Computed values

Q: What does r²SCAN + SOC give for hole transport in beta-molybdenum trioxide?
A: The Seebeck coefficient S at T = 300 K and doping concentration 1e+18 cm⁻³ is 759 μV/K, the Seebeck coefficient S at T = 300 K and doping concentration 1e+19 cm⁻³ is 561 μV/K, the Seebeck coefficient S at T = 300 K and doping concentration 1e+20 cm⁻³ is 363 μV/K and the Seebeck coefficient S at T = 300 K and doping concentration 1e+21 cm⁻³ is 170 μV/K.

Q: What does r²SCAN + SOC give for hole transport in CuGaTe2 (copper gallium telluride) in P3m1 (remark: The undoped crystal's own electrons and holes change the coefficient by 10 μV/K or more up to 10²⁰ per cm³ at 300 K, up to 10²¹ at 600 K and up to 10²¹ at 900 K, and the second set's often at heavier doping and lower temperature too. Those values, of which some even have their sign reversed, hang on the overlap, and on giving electrons and holes the same relaxation time. r2SCAN can close a real gap)?
A: The Seebeck coefficient S at T = 300 K and doping concentration 1e+18 cm⁻³ is -43 μV/K, the Seebeck coefficient S at T = 300 K and doping concentration 1e+19 cm⁻³ is -42 μV/K, the Seebeck coefficient S at T = 300 K and doping concentration 1e+20 cm⁻³ is -27 μV/K and the Seebeck coefficient S at T = 300 K and doping concentration 1e+21 cm⁻³ is 29 μV/K.

Task: estimate the HSE06 + SOC result for electron transport in ZrHf3O8 in I-42m.
Answer: Seebeck coefficient S at T = 300 K and doping concentration 1e+18 cm⁻³ -540 μV/K, Seebeck coefficient S at T = 300 K and doping concentration 1e+19 cm⁻³ -347 μV/K, Seebeck coefficient S at T = 300 K and doping concentration 1e+20 cm⁻³ -192 μV/K and Seebeck coefficient S at T = 300 K and doping concentration 1e+21 cm⁻³ -92 μV/K

Q: What does HSE06 + SOC give for hole transport in CsKCl2O8 in R-3m (remark: The holes are so heavy that they may hop rather than move in bands, which the calculation assumes)?
A: The Seebeck coefficient S at T = 300 K and doping concentration 1e+18 cm⁻³ is 838 μV/K, the Seebeck coefficient S at T = 300 K and doping concentration 1e+19 cm⁻³ is 640 μV/K, the Seebeck coefficient S at T = 300 K and doping concentration 1e+20 cm⁻³ is 442 μV/K and the Seebeck coefficient S at T = 300 K and doping concentration 1e+21 cm⁻³ is 245 μV/K.

Task: estimate the r²SCAN + SOC result for hole transport in AlTaO4 (aluminum tantalate) in C2/m.
Answer: Seebeck coefficient S at T = 300 K and doping concentration 1e+18 cm⁻³ 712 μV/K, Seebeck coefficient S at T = 300 K and doping concentration 1e+19 cm⁻³ 514 μV/K, Seebeck coefficient S at T = 300 K and doping concentration 1e+20 cm⁻³ 318 μV/K and Seebeck coefficient S at T = 300 K and doping concentration 1e+21 cm⁻³ 141 μV/K

Task: estimate the r²SCAN + SOC result for hole transport in BiBa4PO in I4mm (remark: The undoped crystal's own electrons and holes change the coefficient by 10 μV/K or more up to 10¹⁸ per cm³ at 600 K and up to 10¹⁹ at 900 K, and the second set's often at heavier doping and lower temperature too. Those values hang on the gap, and on giving electrons and holes the same relaxation time. r2SCAN usually makes a gap too narrow. HSE06 gives these bands a gap of 0.69 eV).
Answer: Seebeck coefficient S at T = 300 K and doping concentration 1e+18 cm⁻³ 366 μV/K, Seebeck coefficient S at T = 300 K and doping concentration 1e+19 cm⁻³ 183 μV/K, Seebeck coefficient S at T = 300 K and doping concentration 1e+20 cm⁻³ 65 μV/K and Seebeck coefficient S at T = 300 K and doping concentration 1e+21 cm⁻³ 15 μV/K

Task: estimate the r²SCAN + SOC result for hole transport in SmAsO4 (samarium arsenate) in I41/a.
Answer: Seebeck coefficient S at T = 300 K and doping concentration 1e+18 cm⁻³ 756 μV/K, Seebeck coefficient S at T = 300 K and doping concentration 1e+19 cm⁻³ 558 μV/K, Seebeck coefficient S at T = 300 K and doping concentration 1e+20 cm⁻³ 361 μV/K and Seebeck coefficient S at T = 300 K and doping concentration 1e+21 cm⁻³ 176 μV/K

Q: What does r²SCAN + SOC give for holes in Tl2CS3 in C2/c?
A: The Seebeck coefficient S at T = 300 K and doping concentration 1e+18 cm⁻³ is 678 μV/K, the Seebeck coefficient S at T = 300 K and doping concentration 1e+19 cm⁻³ is 480 μV/K, the Seebeck coefficient S at T = 300 K and doping concentration 1e+20 cm⁻³ is 288 μV/K and the Seebeck coefficient S at T = 300 K and doping concentration 1e+21 cm⁻³ is 124 μV/K.

Task: estimate the r²SCAN + SOC result for hole transport in Y2Sr3O6 in I4/mmm.
Answer: Seebeck coefficient S at T = 300 K and doping concentration 1e+18 cm⁻³ 573 μV/K, Seebeck coefficient S at T = 300 K and doping concentration 1e+19 cm⁻³ 374 μV/K, Seebeck coefficient S at T = 300 K and doping concentration 1e+20 cm⁻³ 179 μV/K and Seebeck coefficient S at T = 300 K and doping concentration 1e+21 cm⁻³ 67 μV/K

Q: What does HSE06 + SOC give for electrons in Mg2Ge2As3P in C2?
A: The Seebeck coefficient S at T = 300 K and doping concentration 1e+18 cm⁻³ is -292 μV/K, the Seebeck coefficient S at T = 300 K and doping concentration 1e+19 cm⁻³ is -184 μV/K, the Seebeck coefficient S at T = 300 K and doping concentration 1e+20 cm⁻³ is -145 μV/K and the Seebeck coefficient S at T = 300 K and doping concentration 1e+21 cm⁻³ is -61 μV/K.

Q: What does HSE06 + SOC give for electron transport in N2H9InP2O8 in Fdd2?
A: The Seebeck coefficient S at T = 300 K and doping concentration 1e+18 cm⁻³ is -394 μV/K, the Seebeck coefficient S at T = 300 K and doping concentration 1e+19 cm⁻³ is -204 μV/K and the Seebeck coefficient S at T = 300 K and doping concentration 1e+20 cm⁻³ is -63 μV/K.

Task: estimate the HSE06 + SOC result for hole transport in CdS (cadmium sulfide) in P63mc.
Answer: Seebeck coefficient S at T = 300 K and doping concentration 1e+18 cm⁻³ 564 μV/K, Seebeck coefficient S at T = 300 K and doping concentration 1e+19 cm⁻³ 368 μV/K, Seebeck coefficient S at T = 300 K and doping concentration 1e+20 cm⁻³ 188 μV/K and Seebeck coefficient S at T = 300 K and doping concentration 1e+21 cm⁻³ 59 μV/K

Q: What does r²SCAN + SOC give for hole transport in HgP2 in R3m (remark: The undoped crystal's own electrons and holes change the coefficient by 10 μV/K or more up to 10¹⁸ per cm³ at 600 K and up to 10¹⁹ at 900 K, and the second set's often at heavier doping and lower temperature too. Those values, of which some even have their sign reversed, hang on the gap, and on giving electrons and holes the same relaxation time. r2SCAN usually makes a gap too narrow. HSE06 gives these bands a gap of 0.66 eV)?
A: The Seebeck coefficient S at T = 300 K and doping concentration 1e+18 cm⁻³ is 721 μV/K, the Seebeck coefficient S at T = 300 K and doping concentration 1e+19 cm⁻³ is 522 μV/K, the Seebeck coefficient S at T = 300 K and doping concentration 1e+20 cm⁻³ is 325 μV/K and the Seebeck coefficient S at T = 300 K and doping concentration 1e+21 cm⁻³ is 135 μV/K.

Task: estimate the HSE06 + SOC result for holes in LiZnSb in F-43m.
Answer: Seebeck coefficient S at T = 300 K and doping concentration 1e+18 cm⁻³ 379 μV/K, Seebeck coefficient S at T = 300 K and doping concentration 1e+19 cm⁻³ 192 μV/K and Seebeck coefficient S at T = 300 K and doping concentration 1e+20 cm⁻³ 65 μV/K

Task: estimate the HSE06 + SOC result for hole transport in ZrLa2S5 in Pnma.
Answer: Seebeck coefficient S at T = 300 K and doping concentration 1e+18 cm⁻³ 422 μV/K, Seebeck coefficient S at T = 300 K and doping concentration 1e+19 cm⁻³ 232 μV/K, Seebeck coefficient S at T = 300 K and doping concentration 1e+20 cm⁻³ 89 μV/K and Seebeck coefficient S at T = 300 K and doping concentration 1e+21 cm⁻³ 44 μV/K

Task: estimate the HSE06 + SOC result for electron transport in BaTe2O6 in Cmcm.
Answer: Seebeck coefficient S at T = 300 K and doping concentration 1e+18 cm⁻³ -512 μV/K, Seebeck coefficient S at T = 300 K and doping concentration 1e+19 cm⁻³ -316 μV/K, Seebeck coefficient S at T = 300 K and doping concentration 1e+20 cm⁻³ -137 μV/K and Seebeck coefficient S at T = 300 K and doping concentration 1e+21 cm⁻³ -37 μV/K

Q: What does HSE06 + SOC give for electron transport in SnS2 (tin disulfide) in Fd-3m?
A: The Seebeck coefficient S at T = 300 K and doping concentration 1e+18 cm⁻³ is -484 μV/K, the Seebeck coefficient S at T = 300 K and doping concentration 1e+19 cm⁻³ is -289 μV/K, the Seebeck coefficient S at T = 300 K and doping concentration 1e+20 cm⁻³ is -116 μV/K and the Seebeck coefficient S at T = 300 K and doping concentration 1e+21 cm⁻³ is -28 μV/K.

Q: What does r²SCAN + SOC give for electrons in KCuZrSe3 in Cmcm (remark: The undoped crystal's own electrons and holes change the coefficient by 10 μV/K or more up to 10¹⁹ per cm³ at 600 K and up to 10²⁰ at 900 K, and the second set's often at heavier doping and lower temperature too. Those values hang on the gap, and on giving electrons and holes the same relaxation time. r2SCAN usually makes a gap too narrow. HSE06 gives these bands a gap of 0.96 eV)?
A: The Seebeck coefficient S at T = 300 K and doping concentration 1e+18 cm⁻³ is -613 μV/K, the Seebeck coefficient S at T = 300 K and doping concentration 1e+19 cm⁻³ is -416 μV/K, the Seebeck coefficient S at T = 300 K and doping concentration 1e+20 cm⁻³ is -227 μV/K and the Seebeck coefficient S at T = 300 K and doping concentration 1e+21 cm⁻³ is -57 μV/K.

Q: What does HSE06 + SOC give for electron transport in TeS2O8 in C2/m?
A: The Seebeck coefficient S at T = 300 K and doping concentration 1e+18 cm⁻³ is -511 μV/K, the Seebeck coefficient S at T = 300 K and doping concentration 1e+19 cm⁻³ is -315 μV/K, the Seebeck coefficient S at T = 300 K and doping concentration 1e+20 cm⁻³ is -138 μV/K and the Seebeck coefficient S at T = 300 K and doping concentration 1e+21 cm⁻³ is -40 μV/K.

Task: estimate the r²SCAN+U + SOC result for electron transport in O3-nickel dioxide.
Answer: Seebeck coefficient S at T = 300 K and doping concentration 1e+18 cm⁻³ -640 μV/K, Seebeck coefficient S at T = 300 K and doping concentration 1e+19 cm⁻³ -442 μV/K, Seebeck coefficient S at T = 300 K and doping concentration 1e+20 cm⁻³ -249 μV/K and Seebeck coefficient S at T = 300 K and doping concentration 1e+21 cm⁻³ -92 μV/K

Q: What does r²SCAN + SOC give for electrons in WAlB in Cmcm (remark: The undoped crystal's own electrons and holes change the coefficient by 10 μV/K or more up to 10²¹ per cm³ at 300 K, up to 10²¹ at 600 K and up to 10²¹ at 900 K, and the second set's often at heavier doping and lower temperature too. Those values hang on the overlap, and on giving electrons and holes the same relaxation time. r2SCAN can close a real gap. HSE06 gives these bands no gap)?
A: The Seebeck coefficient S at T = 300 K and doping concentration 1e+18 cm⁻³ is -15 μV/K, the Seebeck coefficient S at T = 300 K and doping concentration 1e+19 cm⁻³ is -15 μV/K, the Seebeck coefficient S at T = 300 K and doping concentration 1e+20 cm⁻³ is -16 μV/K and the Seebeck coefficient S at T = 300 K and doping concentration 1e+21 cm⁻³ is -16 μV/K.

Q: What does r²SCAN + SOC give for hole transport in InZn3CuS5 in P1 (remark: The undoped crystal's own electrons and holes change the coefficient by 10 μV/K or more up to 10¹⁸ per cm³ at 900 K, and the second set's often at heavier doping and lower temperature too. Those values hang on the gap, and on giving electrons and holes the same relaxation time. r2SCAN usually makes a gap too narrow. HSE06 gives these bands a gap of 2.18 eV)?
A: The Seebeck coefficient S at T = 300 K and doping concentration 1e+18 cm⁻³ is 581 μV/K, the Seebeck coefficient S at T = 300 K and doping concentration 1e+19 cm⁻³ is 385 μV/K, the Seebeck coefficient S at T = 300 K and doping concentration 1e+20 cm⁻³ is 206 μV/K and the Seebeck coefficient S at T = 300 K and doping concentration 1e+21 cm⁻³ is 81 μV/K.

Q: What does r²SCAN + SOC give for electron transport in HfYSbO6 in P-31c?
A: The Seebeck coefficient S at T = 300 K and doping concentration 1e+18 cm⁻³ is -430 μV/K, the Seebeck coefficient S at T = 300 K and doping concentration 1e+19 cm⁻³ is -238 μV/K, the Seebeck coefficient S at T = 300 K and doping concentration 1e+20 cm⁻³ is -90 μV/K and the Seebeck coefficient S at T = 300 K and doping concentration 1e+21 cm⁻³ is -77 μV/K.

Task: estimate the HSE06 + SOC result for hole transport in Zn2TeSe in I-42d.
Answer: Seebeck coefficient S at T = 300 K and doping concentration 1e+18 cm⁻³ 454 μV/K, Seebeck coefficient S at T = 300 K and doping concentration 1e+19 cm⁻³ 268 μV/K, Seebeck coefficient S at T = 300 K and doping concentration 1e+20 cm⁻³ 119 μV/K and Seebeck coefficient S at T = 300 K and doping concentration 1e+21 cm⁻³ 35 μV/K